melt-quenched amorphous InGaZnO4 (quench rate 270 K/ps), In atom (bonded to 4 O; 3.57 Å from the defect) at an O vacancy (charge +2; the missing O was bonded to 2 In, 1 Ga and 1 Zn; nearest metals In at 2.3 Å, Zn at 2.5 Å, In at 3.0 Å, Ga at 3.3 Å and Ga at 3.4 Å) by HSE06 on r²SCAN geometries (remark: such values missed their lab check, which had only other elements; a learned potential made the glass; includes a lasting rearrangement of the glass) → nuclear quadrupole interaction constant C_Q(¹¹⁵In) -132 MHz